First-principles data

DFT-r2SCAN predicts that a Zn atom (bonded to 4 O; 2.60 Å from the defect) at interstitial H (charge +1; as a hydroxyl; nearest metals Zn at 2.4 Å, Zn at 2.6 Å, In at 2.7 Å, In at 2.9 Å and In at 2.9 Å) in amorphous In-Zn mixed oxide with a molar In-to-Zn ratio of 2:1 (remark: not checked against measurements; a learned potential made the glass; without the cell's charged background, about 0.2 eV higher per unit of positive charge; with the core hole its sign may differ) has an initial-state Zn 1s binding-energy shift (relative to its element's mean in the defect-free film) of 0.42 eV and an initial-state Zn 1s binding-energy shift (relative to the same atom without the defect) of 0.17 eV. DFT-r2SCAN predicts that a Zn atom (bonded to 4 O; 3.81 Å from the defect) at interstitial H (charge -1; as a hydroxyl; nearest metals In at 2.5 Å, In at 2.6 Å, In at 2.8 Å, In at 2.9 Å and In at 3.3 Å) in amorphous In-Zn mixed oxide with a molar In-to-Zn ratio of 1:2 (remark: not checked against measurements; a learned potential made the glass; metals trap two of the electrons, and in HSE06 such forms are almost never as stable as charge +1; includes a lasting rearrangement of the glass; without the cell's charged background, about 0.2 eV higher per unit of positive charge; with the core hole its sign may differ) has an initial-state Zn 1s binding-energy shift (relative to its element's mean in the defect-free film) of 0.16 eV and an initial-state Zn 1s binding-energy shift (relative to the same atom without the defect) of 0.17 eV. DFT-r2SCAN predicts that a Zn atom (bonded to 4 O; 2.98 Å from the defect) at an O vacancy holding one H (charge +1; as H on metal; the missing O was bonded to 1 In and 3 Zn; nearest metals Zn at 1.8 Å, Zn at 2.0 Å, In at 2.4 Å, Zn at 2.5 Å and Zn at 3.0 Å) in amorphous In-Zn mixed oxide with a molar In-to-Zn ratio of 1:3 (remark: not checked against measurements; a learned potential made the glass; without the cell's charged background, about 0.2 eV higher per unit of positive charge; with the core hole its sign may differ) has an initial-state Zn 1s binding-energy shift (relative to its element's mean in the defect-free film) of -0.47 eV and an initial-state Zn 1s binding-energy shift (relative to the same atom without the defect) of 0.19 eV. DFT-r2SCAN gives a Zn atom (bonded to 4 O; 3.87 Å from the defect) at an O vacancy holding one H (charge -1; as H on metal; the missing O was bonded to 3 Ga; nearest metals Ga at 1.2 Å, Ga at 1.8 Å, Ga at 2.8 Å, Ga at 2.9 Å and Zn at 3.5 Å) in amorphous Ga-Zn mixed oxide with a molar Ga-to-Zn ratio of 2:1 (remark: not checked against measurements; a learned potential made the glass; metals trap two of the electrons; without the cell's charged background, about 0.2 eV higher per unit of positive charge; with the core hole its sign may differ) an initial-state Zn 1s binding-energy shift (relative to its element's mean in the defect-free film) of -0.28 eV and an initial-state Zn 1s binding-energy shift (relative to the same atom without the defect) of -0.07 eV. DFT-r2SCAN gives a Zn atom (bonded to 4 O; 3.71 Å from the defect) at an O vacancy holding two H (charge 0; as two H on metals; the missing O was bonded to 4 Zn; nearest metals Zn at 1.6 Å, Zn at 2.1 Å, Zn at 2.1 Å, Zn at 2.7 Å and Zn at 3.5 Å) in amorphous Ga-Zn mixed oxide with a molar Ga-to-Zn ratio of 1:5 (remark: not checked against measurements; a learned potential made the glass; includes a lasting rearrangement of the glass; with the core hole its sign may differ) an initial-state Zn 1s binding-energy shift (relative to its element's mean in the defect-free film) of -0.16 eV and an initial-state Zn 1s binding-energy shift (relative to the same atom without the defect) of 0.20 eV. DFT-r2SCAN predicts that a Zn atom (bonded to 5 O and 1 H; to 4 O without the defect; 2.13 Å from the defect) at an O vacancy with one H 4.0 Å away (charge -1; as H on metal; the missing O was bonded to 4 Zn; the metals nearest to the vacant site are In at 1.9 Å, Zn at 2.0 Å, Zn at 2.0 Å, Zn at 2.0 Å and In at 3.2 Å) in amorphous In-Zn mixed oxide with a molar In-to-Zn ratio of 1:5 (remark: not checked against measurements; a learned potential made the glass; it may ionize in a larger cell; metals trap two of the electrons, and in HSE06 such forms are almost never as stable as charge +1; without the cell's charged background, about 0.2 eV higher per unit of positive charge; with the core hole its sign may differ) has an initial-state Zn 1s binding-energy shift (relative to its element's mean in the defect-free film) of -0.10 eV and an initial-state Zn 1s binding-energy shift (relative to the same atom without the defect) of -0.04 eV. DFT-r2SCAN gives a Zn atom (bonded to 4 O; 2.54 Å from the defect) at an O vacancy holding two H (charge +2; as one H on metal and a hydroxyl; the missing O was bonded to 2 In and 1 Ga; nearest metals Ga at 1.8 Å, In at 2.3 Å, In at 2.4 Å, Zn at 3.4 Å and Zn at 3.7 Å) in amorphous In-Ga-Zn oxide (In:Ga:Zn = 5:1:6) (remark: not checked against measurements; a learned potential made the glass; without the cell's charged background, about 0.2 eV higher per unit of positive charge; with the core hole its sign may differ) an initial-state Zn 1s binding-energy shift (relative to its element's mean in the defect-free film) of 0.04 eV and an initial-state Zn 1s binding-energy shift (relative to the same atom without the defect) of -0.08 eV. DFT-r2SCAN gives a Zn atom (bonded to 4 O; 3.36 Å from the defect) at an O vacancy (charge +2; the missing O was bonded to 3 Ga; nearest metals Ga at 1.8 Å, Ga at 1.8 Å, Ga at 2.3 Å, Zn at 3.3 Å and Zn at 3.4 Å) in amorphous Ga-Zn mixed oxide with a molar Ga-to-Zn ratio of 1:1 (remark: not checked against measurements; a learned potential made the glass; includes a lasting rearrangement of the glass; without the cell's charged background, about 0.2 eV higher per unit of positive charge; with the core hole its sign may differ) an initial-state Zn 1s binding-energy shift (relative to its element's mean in the defect-free film) of 0.21 eV and an initial-state Zn 1s binding-energy shift (relative to the same atom without the defect) of -0.09 eV. DFT-r2SCAN predicts that a Zn atom (bonded to 4 O; 3.29 Å from the defect) at interstitial H (charge -1; as a hydroxyl; nearest metals Zn at 2.4 Å, Zn at 2.5 Å, Zn at 2.6 Å, Zn at 2.7 Å and In at 2.8 Å) in amorphous mixed oxide of indium, gallium and zinc in the atomic proportions 1:1:2 (remark: not checked against measurements; a learned potential made the glass; it may ionize in a larger cell; metals trap two of the electrons, and in HSE06 such forms are almost never as stable as charge +1; without the cell's charged background, about 0.2 eV higher per unit of positive charge; with the core hole its sign may differ) has an initial-state Zn 1s binding-energy shift (relative to its element's mean in the defect-free film) of -0.10 eV and an initial-state Zn 1s binding-energy shift (relative to the same atom without the defect) of 0.10 eV. DFT-r2SCAN predicts that a Zn atom (neighbours O at 1.95, 1.97 and 2.00 Å; H at 1.64 Å; nearest metal Zn at 3.12 Å; 1.64 Å from the defect) at two interstitial H from a split H2 (charge 0; as one H on metal and a hydroxyl; the metals nearest to either H are Zn at 1.6 Å, Zn at 1.9 Å, Ga at 2.3 Å, Zn at 2.5 Å and In at 2.7 Å) in amorphous mixed oxide of indium, gallium and zinc in the atomic proportions 3:1:2 (remark: not checked against measurements; a learned potential made the glass; includes a lasting rearrangement of the glass; with the core hole its sign may differ) has an initial-state Zn 1s binding-energy shift (relative to its element's mean in the defect-free film) of 0.46 eV and an initial-state Zn 1s binding-energy shift (relative to the same atom without the defect) of 0.21 eV. DFT-r2SCAN predicts that a Zn atom (bonded to 5 O; to 4 O without the defect; 3.88 Å from the defect) at interstitial H (charge +1; as a hydroxyl; nearest metals In at 2.6 Å, In at 2.7 Å, In at 2.8 Å, Zn at 3.0 Å and In at 3.1 Å) in amorphous In-Zn mixed oxide with a molar In-to-Zn ratio of 1:1 (remark: not checked against measurements; a learned potential made the glass; without the cell's charged background, about 0.2 eV higher per unit of positive charge; with the core hole its sign may differ) has an initial-state Zn 1s binding-energy shift (relative to its element's mean in the defect-free film) of 0.29 eV and an initial-state Zn 1s binding-energy shift (relative to the same atom without the defect) of -0.11 eV. DFT-r2SCAN predicts that a Zn atom (bonded to 4 O; 3.95 Å from the defect) at an O vacancy holding one H (charge -1; as H on metal; the missing O was bonded to 2 In and 2 Zn; nearest metals Zn at 1.5 Å, In at 1.7 Å, Zn at 2.1 Å, In at 2.5 Å and In at 3.5 Å) in amorphous mixed oxide of indium, gallium and zinc in the atomic proportions 2:1:3 (remark: not checked against measurements; a learned potential made the glass; it may ionize in a larger cell; metals trap two of the electrons, and in HSE06 such forms are almost never as stable as charge +1; without the cell's charged background, about 0.2 eV higher per unit of positive charge; with the core hole its sign may differ) has an initial-state Zn 1s binding-energy shift (relative to its element's mean in the defect-free film) of 0.18 eV and an initial-state Zn 1s binding-energy shift (relative to the same atom without the defect) of 0.04 eV. DFT-r2SCAN gives a Zn atom (bonded to 4 O; 3.27 Å from the defect) at an O vacancy holding one H (charge -1; as H on metal; the missing O was bonded to 1 Ga and 3 Zn; nearest metals Zn at 1.7 Å, Ga at 1.8 Å, Zn at 2.1 Å, Zn at 2.1 Å and Ga at 3.4 Å) in amorphous mixed oxide of indium, gallium and zinc in the atomic proportions 1:3:6 (remark: not checked against measurements; a learned potential made the glass; it may ionize in a larger cell; metals trap two of the electrons, and in HSE06 such forms are almost never as stable as charge +1; without the cell's charged background, about 0.2 eV higher per unit of positive charge; with the core hole its sign may differ) an initial-state Zn 1s binding-energy shift (relative to its element's mean in the defect-free film) of -0.41 eV and an initial-state Zn 1s binding-energy shift (relative to the same atom without the defect) of -0.12 eV. DFT-r2SCAN gives a Zn atom (with a share of the trapped electrons; neighbours O at 1.99, 2.03 and 2.10 Å; nearest metal Zn at 2.64 Å; 2.45 Å from the defect) at interstitial H (charge -1; as a hydroxyl; nearest metals Zn at 2.4 Å, Zn at 2.6 Å, Zn at 2.6 Å, Zn at 2.6 Å and Zn at 2.7 Å) in amorphous Ga-Zn oxide (Ga:Zn = 1:2) (remark: not checked against measurements; a learned potential made the glass; metals trap two of the electrons, and in HSE06 such forms are almost never as stable as charge +1; includes a lasting rearrangement of the glass; without the cell's charged background, about 0.2 eV higher per unit of positive charge; with the core hole its sign may differ) an initial-state Zn 1s binding-energy shift (relative to its element's mean in the defect-free film) of 0.67 eV and an initial-state Zn 1s binding-energy shift (relative to the same atom without the defect) of 0.66 eV. DFT-r2SCAN predicts that a Zn atom (bonded to 4 O; 3.24 Å from the defect) at an O vacancy with one H 3.2 Å away (charge -1; as H on metal; the missing O was bonded to 3 In and 1 Ga; the metals nearest to the vacant site are Zn at 1.4 Å, In at 1.8 Å, In at 2.3 Å, Ga at 3.0 Å and Ga at 3.5 Å) in amorphous InGaZnO4 of low density (5.53 g/cm³) (remark: not checked against measurements; a learned potential made the glass; metals trap two of the electrons, and in HSE06 such forms are almost never as stable as charge +1; includes a lasting rearrangement of the glass; without the cell's charged background, about 0.2 eV higher per unit of positive charge; with the core hole its sign may differ) has an initial-state Zn 1s binding-energy shift (relative to its element's mean in the defect-free film) of -0.26 eV and an initial-state Zn 1s binding-energy shift (relative to the same atom without the defect) of -0.21 eV.